DFT results

[r²SCAN] LaCuW2O8 (lanthanum copper tungsten oxide) (space group P-1): bulk/shear modulus ratio = 2.36, P-wave velocity VP = 4.40 km s⁻¹, transverse acoustic velocity = 2.29 km s⁻¹, average elastic wave velocity vm = 2.56 km s⁻¹, Debye temperature TD = 317 K, lower limit of lattice thermal conductivity = 0.86 W m⁻¹ K⁻¹
[r²SCAN] Ba2NiCuP2 (barium nickel copper phosphide) (space group P-6m2): absorptive part of the interband relative permittivity at 0.5 eV = 17, absorptive part of the interband relative permittivity at 0.75 eV = 29, absorptive part of the interband relative permittivity at 1 eV = 4.7, absorptive part of the interband relative permittivity at 1.25 eV = 5.4, absorptive part of the interband relative permittivity at 1.5 eV = 8.2, absorptive part of the interband relative permittivity at 2 eV = 8.1
[r²SCAN] CaCoSi2 (calcium cobalt silicide) (space group Cmcm): reflectance dip wavelength = 480 nm, reflectance at the dip = 37 %
[r2SCAN+rVV10] Y2TiTe4 (space group C2/m): electron effective mass in a direction tilted 2 degrees from the c axis = 0.56 m0, electron m* (∥ b) = 1.3 m0, electron effective mass at 2° from the normal to the bc plane = 2.5 m0